Within r2SCAN on r2SCAN+rVV10 geometries, a free-standing ($\bar{1}$11) slab of monoclinic (P21/c) HfO$_2$ with 6 cation layers (both faces carrying 2 H$_2$O each, Al-doped (2 Al for Hf, 1 V_O) per 44 Å² cell, dopants just beneath the outermost cation layer) (remark: the same calculation in r2SCAN+rVV10 missed its lab check) is found to have a solute segregation energy E$_{segr}$ from the film's mid-thickness (negative for favourable segregation) of -0.344 eV per Al.